Relaxed structures from a DFT study of Si on S's site in Ge4SeS3 (P-1)

They can include metastable forms and reference structures, such as a clean host or a free molecule. Learned potentials proposed many of the starting structures, and made any amorphous part.

A periodic cell (Ge72S53Se18Si, charge -1, atomic moments summing to 0.6 μB), relaxed in r2SCAN+rVV10:
144
Lattice="6.8548 8.5378 -10.6638 6.9353 8.5062 10.6651 10.3842 -8.4173 -10.6642" pbc="T T T"
Ge 14.563 1.167 -17.355
Ge 14.243 -0.928 -14.654
Ge 13.086 4.741 -14.603
Ge 18.844 4.787 -14.619
Ge 16.446 1.872 -14.536
Se 13.189 2.203 -14.358
Se 18.965 2.257 -14.395
S 16.608 -0.544 -14.342
S 15.444 5.146 -14.29
S 21.217 5.139 -14.312
S 11.457 -3.425 -12.255
S 13.71 -0.649 -12.272
S 10.27 2.238 -12.251
S 18.381 5.145 -12.251
S 12.589 5.056 -12.245
Si 16.071 2.277 -12.116
Ge 11.332 -1.016 -11.976
Ge 10.192 4.658 -11.961
Ge 16.024 4.725 -11.953
Ge 13.703 1.708 -11.921
Ge 12.526 7.481 -11.895
Ge 18.298 7.538 -11.918
Ge 17.159 1.392 -10.041
Ge 10.479 -7.331 -9.425
Ge 12.808 -4.52 -9.352
Ge 9.306 -1.683 -9.407
Ge 15.086 -1.634 -9.406
Ge 11.65 1.141 -9.409
Ge 8.12 3.956 -9.416
Ge 13.907 4.002 -9.444
Ge 19.659 4.037 -9.402
Ge 10.459 6.786 -9.367
Ge 16.242 6.809 -9.392
Ge 22 6.858 -9.352
S 10.421 -4.922 -9.06
S 12.702 -2.108 -9.077
S 9.244 0.731 -9.082
S 14.924 0.761 -9.143
S 11.528 3.56 -9.091
S 17.285 3.707 -9.139
S 8.07 6.378 -9.075
S 13.849 6.416 -9.084
S 19.626 6.466 -9.06
S 10.357 9.212 -9.083
S 16.122 9.259 -9.08
S 21.9 9.278 -9.07
S 7.57 -4.968 -6.974
S 6.403 0.685 -6.985
S 12.18 0.714 -7.031
Se 14.396 3.597 -6.961
S 5.212 6.338 -7
S 10.989 6.369 -7.012
S 16.761 6.388 -7.002
Se 9.787 -2.072 -6.922
Se 15.555 -2.016 -6.92
Se 8.612 3.574 -6.932
Se 20.13 3.643 -6.917
Se 7.439 9.227 -6.945
Se 13.208 9.264 -6.93
Se 18.977 9.3 -6.917
Ge 14.573 1.071 -6.765
Ge 16.91 3.96 -6.762
Ge 9.941 -4.607 -6.678
Ge 6.525 -1.712 -6.695
Ge 12.3 -1.679 -6.718
Ge 8.774 1.041 -6.715
Ge 5.319 3.928 -6.716
Ge 11.124 3.96 -6.726
Ge 7.583 6.701 -6.708
Ge 13.364 6.735 -6.718
Ge 19.115 6.767 -6.692
Ge 9.946 9.616 -6.719
Ge 15.727 9.647 -6.718
Ge 8.433 -0.999 -3.955
Ge 14.235 -0.997 -3.953
Ge 5.043 1.856 -3.965
Ge 10.813 1.906 -3.962
Ge 16.629 1.884 -4.009
Ge 13.039 4.655 -3.957
Ge 18.817 4.662 -3.956
Ge 9.621 7.555 -3.974
Ge 15.387 7.567 -3.968
Ge 17.614 10.342 -3.951
Ge 14.228 13.224 -3.96
Ge 7.256 4.645 -3.941
Ge 11.842 10.321 -3.935
Se 5.189 -0.673 -3.721
Se 10.952 -0.615 -3.74
S 7.411 2.245 -3.661
S 13.185 2.257 -3.666
Se 4.004 4.968 -3.72
Se 9.765 5.035 -3.729
Se 15.542 5.039 -3.74
S 11.985 7.917 -3.655
S 17.754 7.932 -3.665
Se 14.351 10.692 -3.724
S 16.602 13.582 -3.653
S 18.983 2.267 -3.643
S 2.272 -0.653 -1.579
S 8.034 -0.583 -1.59
S 13.817 -0.575 -1.588
S 4.557 2.17 -1.584
S 10.315 2.224 -1.593
S 16.097 2.231 -1.618
S 6.858 5.041 -1.566
S 12.633 5.068 -1.588
S 9.112 7.881 -1.604
S 14.9 7.885 -1.593
S 11.454 10.719 -1.561
S 13.744 13.535 -1.578
Ge 2.17 1.765 -1.281
Ge 7.919 1.827 -1.3
Ge 13.718 1.844 -1.308
Ge 16.02 4.633 -1.255
Ge 6.733 7.471 -1.337
Ge 12.519 7.487 -1.292
Ge 9.075 10.284 -1.258
Ge 11.358 13.146 -1.28
Ge 4.489 4.583 -1.221
Ge 10.259 4.634 -1.238
Ge 14.838 10.305 -1.238
Ge 13.69 15.952 -1.216
Ge 5.882 1.13 1.25
Ge 11.638 1.156 1.259
Ge 8.222 3.974 1.325
Ge 13.977 3.961 1.329
Ge 10.457 6.814 1.269
Ge 12.774 9.586 1.322
S 5.823 3.545 1.599
S 11.589 3.574 1.609
S 8.103 6.37 1.621
S 13.866 6.381 1.601
S 10.411 9.21 1.63
S 12.681 12.025 1.592
S 2.954 3.485 3.665
S 8.73 3.51 3.681
S 7.581 9.149 3.707
Se 10.95 6.41 3.757
Ge 5.326 3.875 3.962
Ge 11.094 3.882 3.98
Ge 7.697 6.834 4.01
Ge 9.861 9.511 4.026
Ge 9.614 7.447 6.71
Se 6.358 7.787 6.959

A periodic cell (Ge72S53Se18Si, charge +3, atomic moments summing to 0.6 μB), relaxed in r2SCAN+rVV10:
144
Lattice="6.8548 8.5378 -10.6638 6.9353 8.5062 10.6651 10.3842 -8.4173 -10.6642" pbc="T T T"
Ge 14.536 1.19 -17.425
Ge 16.724 1.646 -15.35
Ge 14.254 -0.883 -14.641
Ge 13.091 4.739 -14.551
Ge 18.837 4.774 -14.621
Se 14.383 -3.418 -14.427
S 16.639 -0.592 -14.412
Se 13.404 2.224 -14.259
S 15.466 5.14 -14.257
S 21.194 5.142 -14.291
S 11.491 -3.45 -12.268
S 13.805 -0.601 -12.221
S 10.357 2.218 -12.24
S 12.598 5.095 -12.217
S 18.35 5.152 -12.213
Ge 11.383 -1.052 -11.961
Ge 10.206 4.647 -11.969
Ge 16.017 5.277 -11.977
Ge 12.489 7.538 -11.943
Ge 18.354 7.601 -11.905
Ge 13.48 1.708 -11.789
Si 15.441 3.2 -10.768
Ge 19.691 4.131 -9.653
Ge 10.436 -7.279 -9.48
Ge 8.092 4.008 -9.484
Ge 12.82 -4.548 -9.354
Ge 9.306 -1.692 -9.421
Ge 15.071 -1.748 -9.413
Ge 11.671 1.07 -9.352
Ge 10.424 6.818 -9.376
Ge 22.029 6.881 -9.404
Ge 17.471 0.915 -9.29
Ge 16.271 6.843 -9.344
S 17.14 3.393 -9.234
Ge 13.81 4.126 -9.166
S 10.407 -4.901 -9.089
S 12.703 -2.131 -9.067
S 9.287 0.734 -9.08
S 11.587 3.552 -9.104
S 8.04 6.423 -9.066
S 13.847 6.42 -9.056
S 19.62 6.483 -9.126
S 10.323 9.229 -9.062
S 16.137 9.225 -9.08
S 21.887 9.308 -9.107
S 15.063 0.668 -9.019
Se 20.052 3.647 -7.115
S 7.542 -4.952 -7.006
S 6.393 0.703 -7.026
S 12.181 0.675 -6.995
Se 8.589 3.584 -6.987
S 5.166 6.352 -7.039
S 10.948 6.399 -6.998
S 16.788 6.366 -7.009
Se 9.784 -2.08 -6.914
Se 14.374 3.584 -6.874
Se 7.479 9.194 -6.921
Se 13.213 9.268 -6.949
Se 18.992 9.276 -6.909
Ge 5.238 3.949 -6.768
Ge 9.905 -4.588 -6.743
Ge 6.521 -1.698 -6.719
Ge 12.302 -1.735 -6.694
Ge 14.537 0.998 -6.663
Ge 8.752 1.062 -6.712
Ge 11.061 4.011 -6.656
Ge 16.872 3.988 -6.7
Ge 7.545 6.621 -6.689
Ge 19.177 6.727 -6.719
Ge 10.016 9.638 -6.684
Ge 15.724 9.653 -6.7
Ge 13.301 6.774 -6.622
Ge 8.457 -0.975 -3.988
Ge 14.233 -0.993 -3.951
Ge 5.036 1.874 -3.978
Ge 10.825 1.909 -3.966
Ge 16.621 1.899 -3.959
Ge 7.272 4.647 -3.991
Ge 18.828 4.66 -3.964
Ge 9.678 7.537 -3.989
Ge 15.461 7.578 -3.962
Ge 11.91 10.288 -3.976
Ge 14.257 13.196 -3.951
Ge 13.037 4.675 -3.927
Ge 17.794 10.306 -3.933
Se 5.189 -0.662 -3.759
Se 9.789 5.016 -3.763
Se 15.558 5.042 -3.766
Se 10.968 -0.616 -3.724
S 7.411 2.249 -3.69
S 13.2 2.27 -3.67
S 18.992 2.26 -3.677
S 12.052 7.886 -3.683
Se 8.629 10.679 -3.735
Se 14.425 10.676 -3.729
S 16.624 13.57 -3.656
S 17.851 7.902 -3.649
S 2.285 -0.665 -1.593
S 13.851 -0.555 -1.592
S 8.008 -0.541 -1.611
S 4.566 2.178 -1.595
S 10.322 2.217 -1.602
S 16.12 2.235 -1.598
S 6.863 5.063 -1.616
S 12.648 5.06 -1.576
S 9.187 7.818 -1.617
S 14.965 7.868 -1.595
S 11.46 10.689 -1.6
S 13.738 13.538 -1.577
Ge 6.786 7.477 -1.372
Ge 2.182 1.761 -1.322
Ge 7.922 1.877 -1.337
Ge 13.728 1.864 -1.318
Ge 4.489 4.597 -1.271
Ge 10.265 4.627 -1.259
Ge 16.044 4.651 -1.276
Ge 12.567 7.483 -1.313
Ge 11.37 13.099 -1.296
Ge 13.696 15.96 -1.258
Ge 9.1 10.207 -1.246
Ge 14.909 10.276 -1.24
Ge 5.841 1.138 1.215
Ge 11.665 1.163 1.248
Ge 10.479 6.774 1.237
Ge 8.187 3.929 1.293
Ge 13.959 3.984 1.289
Ge 12.809 9.613 1.276
S 12.665 12.044 1.544
S 5.797 3.535 1.597
S 11.576 3.565 1.59
S 8.092 6.353 1.583
S 13.866 6.403 1.579
S 10.416 9.194 1.557
S 2.948 3.486 3.679
S 8.72 3.506 3.652
Se 5.184 6.351 3.746
Se 10.947 6.412 3.727
S 7.571 9.127 3.709
Ge 9.945 9.56 3.918
Ge 5.326 3.836 3.981
Ge 11.093 3.882 3.965
Ge 7.711 6.705 3.969
Ge 9.617 7.434 6.702
Se 6.359 7.791 6.922

A periodic cell (Ge32S23Se8Si, charge -2), relaxed in r2SCAN+rVV10 with forces of up to 0.13 eV/Å left:
64
Lattice="2.3529 -11.3034 -0.0003 -11.5463 -0.0593 -0.0006 -3.515 2.8268 -10.6645" pbc="T T T"
Ge -1.121 -7.385 -9.472
Ge -10.344 -4.63 -9.476
Ge -4.562 -4.623 -9.462
Ge -8.038 -1.796 -9.528
Ge -5.696 1.027 -9.473
Ge -6.827 -7.468 -9.436
Ge -2.232 -1.787 -9.425
Ge -11.476 1.005 -9.408
S -9.224 -7.88 -9.106
S -3.45 -7.853 -9.076
S -12.734 -5.046 -9.062
S -6.92 -5.047 -9.074
S -10.416 -2.215 -9.125
S -4.604 -2.218 -9.065
S -13.86 0.586 -9.093
S -8.084 0.628 -9.127
S -9.761 -5.036 -7.087
Se -0.579 -7.784 -6.993
S -3.98 -5.058 -7.013
Se -7.53 -2.156 -6.988
S -10.927 0.598 -7.038
S -5.155 0.595 -7.036
Se -6.35 -7.822 -6.932
Se -1.754 -2.115 -6.926
Ge -9.62 -7.436 -6.745
Ge -3.802 -7.438 -6.668
Ge -7.404 -4.672 -6.709
Ge -1.631 -4.676 -6.672
Ge -10.787 -1.802 -6.745
Ge -5.017 -1.785 -6.681
Ge -8.553 0.969 -6.749
Ge -2.801 0.991 -6.719
Ge -4.229 -9.551 -3.989
Ge -2.003 -6.708 -4.016
Ge -11.076 -3.841 -3.994
Ge -8.871 -1.118 -3.965
Ge -10.065 -9.472 -3.916
Ge -7.72 -6.706 -3.889
Se -10.952 -6.368 -3.919
Ge -5.222 -3.931 -3.939
Ge -3.158 -1.14 -3.854
S -1.873 -9.15 -3.77
Se -5.173 -6.44 -3.687
S -8.691 -3.502 -3.686
Se -6.382 -0.769 -3.738
Se -12.199 -0.693 -3.717
S -7.688 -9.124 -3.645
S -2.882 -3.533 -3.568
S -4.699 -9.239 -1.614
S 0.925 -8.979 -1.576
Si -2.115 -6.508 -1.57
S -8.139 -6.311 -1.577
S -5.764 -3.564 -1.592
S 0.055 -3.452 -1.604
S -9.299 -0.664 -1.599
S -3.523 -0.668 -1.565
Ge -1.468 -9.153 -1.362
Ge 0.738 -6.586 -1.402
Ge -7.071 -9.556 -1.31
Ge -8.163 -3.944 -1.316
Ge -11.652 -1.127 -1.257
Ge -4.56 -6.83 -1.183
Ge -2.282 -4.055 -1.2
Ge -5.807 -1.137 -1.23

A periodic cell (Ge32S23Se8Si), relaxed in r2SCAN+rVV10 with forces of up to 0.12 eV/Å left:
64
Lattice="2.3529 -11.3034 -0.0003 -11.5463 -0.0593 -0.0006 -3.515 2.8268 -10.6645" pbc="T T T"
Ge -1.177 -7.319 -9.504
Ge -8.065 -1.729 -9.492
Ge -5.757 1.162 -9.496
Ge -6.843 -7.431 -9.434
Ge -10.297 -4.609 -9.431
Ge -13.629 -1.817 -9.357
Ge -11.45 1.032 -9.362
Ge -4.364 -4.78 -9.284
S -9.225 -7.852 -9.114
S -3.543 -7.647 -9.097
S -12.736 -4.986 -9.09
S -6.815 -5.009 -9.117
S -4.478 -2.268 -9.066
S -10.421 -2.192 -9.075
S -8.118 0.673 -9.12
S -13.822 0.597 -9.047
S -9.723 -5.026 -7.055
S -5.207 0.679 -7.098
Se -0.609 -7.76 -7.017
Se -7.507 -2.119 -7.006
S -10.914 0.612 -7
Se -6.382 -7.77 -6.931
S -3.951 -4.984 -6.909
Se -1.716 -2.115 -6.858
Ge -9.627 -7.427 -6.759
Ge -7.354 -4.658 -6.763
Ge -3.834 -7.403 -6.673
Ge -1.545 -4.664 -6.692
Ge -10.75 -1.783 -6.687
Ge -5.049 -1.668 -6.681
Ge -8.545 1.012 -6.719
Ge -2.849 1.035 -6.706
Ge -1.862 -6.864 -4.132
Ge -9.965 -9.599 -3.987
Ge -4.148 -9.508 -3.967
Ge -7.846 -6.759 -3.999
Ge -5.279 -3.925 -3.974
Ge -8.862 -1.097 -3.979
Ge -11.142 -3.882 -3.881
Se -10.957 -6.433 -3.827
S -1.741 -9.254 -3.713
S -7.606 -9.164 -3.695
Se -5.378 -6.398 -3.736
S -8.738 -3.498 -3.681
Ge -3.054 -1.448 -3.715
Se -12.157 -0.838 -3.684
Se -6.351 -0.72 -3.73
S -2.928 -3.976 -3.372
Si -2.56 -5.823 -1.997
S 1.115 -9.151 -1.627
S -4.616 -9.09 -1.62
S -8.233 -6.33 -1.617
S -5.826 -3.539 -1.616
S -9.21 -0.634 -1.602
S 0.167 -3.463 -1.454
S -3.486 -0.71 -1.473
Ge -1.264 -9.536 -1.374
Ge -6.991 -9.518 -1.336
Ge 0.95 -6.717 -1.345
Ge -4.794 -6.642 -1.256
Ge -8.237 -3.909 -1.319
Ge -11.543 -1.117 -1.187
Ge -5.892 -1.134 -1.215
Ge -1.943 -4.091 -0.419

A periodic cell (Ge32S23Se8Si), relaxed in r2SCAN+rVV10:
64
Lattice="2.3529 -11.3034 -0.0003 -11.5463 -0.0593 -0.0006 -3.515 2.8268 -10.6645" pbc="T T T"
Ge -4.724 -4.388 -10.059
Ge -6.771 -7.424 -9.45
Ge -12.558 -7.556 -9.408
Ge -10.155 -4.636 -9.421
Ge -8.001 -1.756 -9.446
Ge -2.281 -1.734 -9.363
Ge -11.441 0.966 -9.375
Ge -5.639 1.024 -9.372
S -6.941 -4.99 -9.224
S -9.152 -7.911 -9.137
S -3.372 -7.858 -9.058
S -12.551 -5.1 -9.082
S -10.377 -2.233 -9.075
S -4.641 -2.109 -9.118
S -13.839 0.621 -9.06
S -8.05 0.654 -9.093
S -9.673 -5.088 -7.062
Se -6.309 -7.788 -6.958
S -3.913 -5.044 -7.023
Se -7.511 -2.171 -6.956
S -10.903 0.592 -7.021
S -5.125 0.604 -6.981
Se -0.493 -7.767 -6.918
Se -1.762 -2.121 -6.897
Ge -9.508 -7.482 -6.774
Ge -7.281 -4.686 -6.811
Ge -3.78 -7.36 -6.713
Ge -10.786 -1.817 -6.712
Ge -4.992 -1.81 -6.719
Ge -8.528 0.985 -6.735
Ge -2.763 0.996 -6.672
Ge -1.675 -4.648 -6.62
Ge -4.171 -9.632 -4.091
Ge -2.208 -6.852 -4.109
Ge -5.361 -3.856 -3.968
Ge -8.943 -1.197 -3.967
Ge -3.179 -1.038 -3.983
Ge -9.946 -9.432 -3.9
Ge -7.8 -6.807 -3.888
S -1.813 -9.188 -3.765
Se -5.279 -6.403 -3.785
Ge -11.278 -3.879 -3.822
Se -12.21 -0.665 -3.78
S -7.556 -9.186 -3.668
Se -6.413 -0.825 -3.747
S -8.842 -3.601 -3.619
S -2.999 -3.431 -3.635
Se 0.062 -6.284 -3.071
S -4.593 -9.259 -1.681
Si -2 -6.158 -1.58
S -5.833 -3.539 -1.59
S -9.305 -0.679 -1.607
S -3.539 -0.606 -1.602
S 1.168 -9.216 -1.508
S -8.013 -6.356 -1.517
S -0.11 -3.281 -1.522
Ge -1.271 -9.515 -1.365
Ge -4.445 -6.901 -1.45
Ge -6.979 -9.582 -1.326
Ge -8.223 -3.93 -1.279
Ge -2.461 -3.753 -1.266
Ge -0.161 -0.903 -1.271
Ge -5.901 -1.12 -1.245
Ge -10.133 -7.024 -0.519

A periodic cell (Ge32S23Se8Si), relaxed in r2SCAN+rVV10:
64
Lattice="2.3529 -11.3034 -0.0003 -11.5463 -0.0593 -0.0006 -3.515 2.8268 -10.6645" pbc="T T T"
Ge -2.414 -1.788 -9.801
S -4.804 -2.629 -9.713
Ge -10.36 -4.634 -9.464
Ge -8.121 -1.807 -9.453
Ge -6.862 -7.587 -9.378
Ge -1.116 -7.415 -9.431
Ge -11.596 0.989 -9.418
Ge -4.398 -4.995 -9.323
Ge -5.737 0.936 -9.33
S -14.006 0.595 -9.166
S -9.252 -7.899 -9.116
S -3.481 -7.934 -9.051
S -6.858 -5.195 -9.077
S -12.795 -5.065 -9.081
S -10.477 -2.219 -9.117
S -8.161 0.609 -9.104
Se -2.018 -2.136 -7.206
S -9.753 -5.05 -7.079
S -11.063 0.599 -7.058
Se -0.607 -7.769 -6.952
Se -7.593 -2.219 -6.965
Se -6.362 -7.889 -6.874
S -4.043 -5.045 -6.936
S -5.254 0.672 -6.904
Ge -11.061 -1.803 -6.773
Ge -2.846 0.984 -6.756
Ge -3.834 -7.474 -6.651
Ge -9.637 -7.444 -6.748
Ge -7.401 -4.726 -6.703
Ge -1.666 -4.597 -6.717
Ge -8.667 0.885 -6.727
Ge -5.307 -1.575 -6.044
Ge -9.826 -9.489 -4.014
Ge -11.007 -3.858 -4.023
Ge -8.905 -1.127 -3.993
Ge -4.12 -9.353 -3.94
Ge -7.447 -6.753 -3.888
Se -10.788 -6.385 -3.859
Ge -5.242 -3.943 -3.906
Ge -3.117 -0.983 -3.943
Se -12.143 -0.713 -3.8
Se -6.386 -0.676 -3.768
S -1.724 -9.019 -3.697
S -8.653 -3.512 -3.678
S -2.913 -3.371 -3.701
S -7.445 -9.166 -3.638
Ge -1.728 -6.613 -3.617
Se -4.958 -6.385 -3.422
S 1.159 -9.092 -1.65
S -7.979 -6.351 -1.556
S -5.721 -3.502 -1.561
S 0.019 -3.395 -1.647
S -9.23 -0.69 -1.623
S -3.497 -0.55 -1.594
S -4.505 -9.247 -1.545
Ge -1.254 -9.402 -1.383
Ge -10.407 -6.752 -1.401
Ge -2.411 -3.619 -1.358
Ge -6.911 -9.583 -1.278
Ge -8.131 -3.942 -1.301
Ge -11.598 -1.085 -1.284
Si -2.076 -6.024 -1.181
Ge -5.802 -1.091 -1.19
Ge -4.397 -6.854 -0.742

A periodic cell (Ge72S53Se18Si, charge +2), relaxed in r2SCAN+rVV10:
144
Lattice="6.8548 8.5378 -10.6638 6.9353 8.5062 10.6651 10.3842 -8.4173 -10.6642" pbc="T T T"
Ge 14.457 1.213 -17.465
Ge 16.499 1.496 -15.449
Ge 14.241 -0.995 -14.7
Ge 13.127 4.668 -14.627
Se 13.085 2.179 -14.503
Ge 18.726 4.914 -14.391
S 15.526 4.657 -14.214
S 21.145 5.134 -14.245
Se 18.332 2.397 -13.786
Si 16.145 2.961 -12.859
S 13.828 -0.575 -12.338
S 10.268 2.24 -12.256
S 12.597 5.019 -12.269
S 11.473 -3.383 -12.232
Ge 13.882 1.827 -12.15
Ge 11.405 -0.95 -11.987
Ge 10.201 4.662 -11.969
S 18.492 5.308 -12.006
Ge 12.533 7.428 -11.889
Ge 16.367 4.627 -11.074
Ge 10.423 -7.28 -9.478
Ge 9.31 -1.679 -9.39
Ge 15.072 -1.651 -9.405
Ge 11.648 1.163 -9.366
Ge 8.142 3.981 -9.414
Ge 13.891 4.076 -9.424
Ge 19.795 4.082 -9.374
Ge 12.815 -4.524 -9.319
Ge 17.416 1.087 -9.29
Ge 10.464 6.8 -9.339
Ge 22.027 6.858 -9.347
Ge 16.199 6.964 -9.342
S 10.394 -4.898 -9.076
S 12.704 -2.095 -9.072
S 15.037 0.796 -9.088
S 11.517 3.589 -9.081
S 17.388 3.56 -9.083
S 10.322 9.229 -9.063
S 21.876 9.299 -9.111
S 16.042 9.416 -9.073
S 9.266 0.733 -9.027
S 8.077 6.394 -9.038
S 13.836 6.478 -9.047
S 19.649 6.47 -9.013
S 7.513 -4.941 -7.025
S 6.364 0.716 -7.016
S 12.174 0.723 -7.016
S 5.223 6.331 -6.994
S 10.978 6.389 -6.983
S 16.728 6.457 -6.967
Se 9.79 -2.09 -6.887
Se 15.544 -2 -6.913
Se 8.611 3.576 -6.921
Se 14.362 3.659 -6.938
Se 20.148 3.655 -6.907
Se 7.483 9.183 -6.928
Se 13.158 9.314 -6.9
Se 18.924 9.317 -6.947
Ge 9.884 -4.601 -6.73
Ge 6.515 -1.687 -6.714
Ge 12.32 -1.683 -6.709
Ge 8.729 1.059 -6.673
Ge 14.53 1.122 -6.708
Ge 5.362 3.923 -6.707
Ge 11.127 3.979 -6.712
Ge 7.592 6.617 -6.673
Ge 13.339 6.788 -6.669
Ge 10.023 9.637 -6.699
Ge 15.666 9.755 -6.695
Ge 16.825 4.097 -6.633
Ge 19.099 6.799 -6.646
Ge 10.791 1.912 -3.952
Ge 7.265 4.598 -3.955
Ge 15.397 7.578 -3.958
Ge 17.522 10.336 -3.951
Ge 14.209 -0.979 -3.915
Ge 5.053 1.834 -3.933
Ge 16.591 1.927 -3.946
Ge 13.021 4.682 -3.946
Ge 18.797 4.677 -3.919
Ge 9.654 7.591 -3.895
Ge 11.777 10.306 -3.873
Ge 14.207 13.253 -3.937
Ge 8.525 -1.281 -3.771
S 6.246 7.72 -3.814
Se 5.208 -0.679 -3.707
Se 10.956 -0.645 -3.686
Se 16.72 -0.594 -3.719
S 13.165 2.276 -3.677
Se 3.984 4.931 -3.729
Se 9.764 5.061 -3.738
Se 15.534 5.059 -3.729
S 17.765 7.939 -3.667
Se 14.271 10.728 -3.694
S 16.598 13.583 -3.655
S 7.427 2.188 -3.645
S 18.958 2.277 -3.633
S 12.018 7.913 -3.629
S 2.277 -0.646 -1.567
S 13.835 -0.504 -1.552
S 4.551 2.18 -1.57
S 10.318 2.238 -1.587
S 16.092 2.274 -1.589
S 6.842 5.065 -1.579
S 12.623 5.075 -1.57
S 14.926 7.898 -1.583
S 13.74 13.562 -1.575
S 8.075 -0.682 -1.5
S 9.161 7.807 -1.519
S 11.439 10.724 -1.512
Ge 6.744 7.482 -1.384
Ge 2.17 1.77 -1.287
Ge 7.943 1.779 -1.287
Ge 13.703 1.906 -1.317
Ge 12.548 7.49 -1.276
Ge 11.479 -0.849 -1.153
Ge 4.47 4.598 -1.233
Ge 10.247 4.66 -1.236
Ge 16.035 4.696 -1.241
Ge 14.836 10.309 -1.224
Ge 11.352 13.163 -1.244
Ge 13.691 15.974 -1.243
Ge 9.236 10.115 -0.706
Ge 11.554 1.25 1.224
Ge 5.845 1.149 1.265
Ge 8.15 3.973 1.328
Ge 13.919 4.009 1.279
Ge 10.445 6.765 1.256
Ge 12.847 9.639 1.286
S 5.768 3.57 1.635
S 11.535 3.644 1.631
S 8.057 6.411 1.592
S 13.865 6.418 1.583
S 10.416 9.212 1.582
S 12.699 12.049 1.585
S 2.916 3.494 3.72
S 8.66 3.616 3.702
S 7.541 9.207 3.706
Se 10.924 6.467 3.756
Ge 5.29 3.895 4.008
Ge 11.034 3.953 4.005
Ge 7.679 6.777 3.972
Ge 9.903 9.562 3.988
Ge 9.632 7.455 6.738

A periodic cell (Ge32S23Se8Si, charge +2), relaxed in r2SCAN+rVV10 with forces of up to 0.11 eV/Å left:
64
Lattice="2.3529 -11.3034 -0.0003 -11.5463 -0.0593 -0.0006 -3.515 2.8268 -10.6645" pbc="T T T"
Ge -2.342 -1.678 -9.726
Ge -1.171 -7.403 -9.551
Ge -6.918 -7.523 -9.409
Ge -10.268 -4.741 -9.368
Ge -11.537 0.988 -9.383
Ge -4.521 -4.878 -9.323
S -4.806 -2.436 -9.257
Ge -5.682 0.971 -9.265
S -12.733 -5.069 -9.152
Ge -8.123 -1.677 -9.203
S -3.503 -7.919 -9.102
S -10.355 -2.267 -9.13
S -13.952 0.621 -9.091
S -8.123 0.622 -9.051
S -9.276 -7.907 -9.048
S -6.936 -5.134 -9.029
Se -1.869 -2.162 -7.124
Se -0.57 -7.836 -6.953
S -9.773 -5.083 -6.964
S -4.011 -5.088 -6.974
S -11.028 0.586 -7.005
Se -6.376 -7.868 -6.891
Se -7.574 -2.22 -6.894
S -5.188 0.575 -6.909
Ge -1.636 -4.638 -6.794
Ge -9.584 -7.474 -6.657
Ge -3.871 -7.492 -6.73
Ge -7.401 -4.777 -6.654
Ge -10.934 -1.805 -6.696
Ge -5.083 -1.801 -6.657
Ge -2.788 0.9 -6.667
Ge -8.666 0.924 -6.607
Ge -1.671 -6.919 -4.719
Ge -4.154 -9.479 -4.019
Ge -3.165 -1.064 -4.009
Ge -9.859 -9.577 -3.944
S -1.743 -9.184 -3.874
Ge -7.54 -6.812 -3.944
Ge -11.086 -3.95 -3.945
Ge -8.948 -1.136 -3.936
Ge -5.309 -3.867 -3.85
Se -6.438 -0.72 -3.797
S -7.465 -9.225 -3.651
Se -10.929 -6.455 -3.744
S -8.724 -3.547 -3.651
Se -12.194 -0.809 -3.749
S -2.963 -3.437 -3.573
Se -5.018 -6.36 -3.531
S -3.674 -0.443 -1.665
S -4.51 -9.189 -1.572
S 1.168 -9.209 -1.584
S -8.091 -6.371 -1.601
S -9.268 -0.717 -1.579
Ge -1.321 -9.365 -1.501
S 0.061 -3.561 -1.528
S -5.826 -3.47 -1.526
Ge -6.946 -9.635 -1.306
Ge -10.436 -6.875 -1.253
Ge -8.21 -3.956 -1.312
Ge -2.305 -3.127 -1.264
Ge -0.147 -1.144 -1.25
Ge -6 -0.995 -1.307
Ge -4.844 -6.879 -1.039
Si -2.917 -5.285 -0.208

A periodic cell (Ge32S23Se8Si, charge -1, atomic moments summing to 0.5 μB), relaxed in r2SCAN+rVV10:
64
Lattice="2.3529 -11.3034 -0.0003 -11.5463 -0.0593 -0.0006 -3.515 2.8268 -10.6645" pbc="T T T"
Ge -1.119 -7.343 -9.462
Ge -8.027 -1.775 -9.484
Ge -6.79 -7.453 -9.387
Ge -10.334 -4.619 -9.431
Ge -4.539 -4.567 -9.417
Ge -2.225 -1.751 -9.413
Ge -11.435 1.006 -9.369
Ge -5.674 1.065 -9.412
S -9.171 -7.875 -9.095
S -3.458 -7.798 -9.058
S -10.4 -2.203 -9.095
S -4.611 -2.161 -9.06
S -13.826 0.61 -9.075
S -8.061 0.651 -9.094
S -12.742 -5.01 -9.044
S -6.903 -5.028 -9.05
Se -0.548 -7.757 -6.994
S -9.751 -5.022 -7.041
S -3.998 -4.993 -6.979
Se -7.518 -2.141 -6.958
S -10.893 0.606 -7.005
S -5.144 0.646 -7.003
Se -6.32 -7.802 -6.89
Se -1.743 -2.094 -6.912
Ge -9.594 -7.421 -6.735
Ge -3.8 -7.372 -6.672
Ge -7.394 -4.657 -6.676
Ge -1.638 -4.636 -6.664
Ge -10.77 -1.797 -6.716
Ge -5.008 -1.747 -6.677
Ge -8.516 0.974 -6.714
Ge -2.778 1.027 -6.703
Ge -9.922 -9.503 -3.964
Ge -4.177 -9.527 -3.995
Ge -11.049 -3.844 -3.983
Ge -8.847 -1.113 -3.96
Ge -1.848 -6.764 -3.929
Ge -7.626 -6.722 -3.876
Se -10.88 -6.39 -3.889
Ge -5.219 -3.907 -3.895
Ge -3.107 -1.11 -3.877
S -1.773 -9.176 -3.814
S -8.674 -3.503 -3.666
Se -12.142 -0.717 -3.715
Se -6.35 -0.748 -3.742
S -7.559 -9.138 -3.63
Se -5.122 -6.402 -3.574
S -2.886 -3.49 -3.536
S -4.598 -9.251 -1.598
S 1.038 -9.042 -1.617
S -5.769 -3.509 -1.555
S 0.084 -3.458 -1.595
S -9.248 -0.683 -1.589
S -3.515 -0.584 -1.556
Ge -1.356 -9.36 -1.459
Si -2.128 -6.429 -1.518
S -8.126 -6.315 -1.544
Ge 0.91 -6.637 -1.403
Ge -6.975 -9.581 -1.286
Ge -8.166 -3.912 -1.287
Ge -2.263 -3.967 -1.167
Ge -11.604 -1.132 -1.239
Ge -5.849 -1.081 -1.225
Ge -4.529 -6.858 -1.056
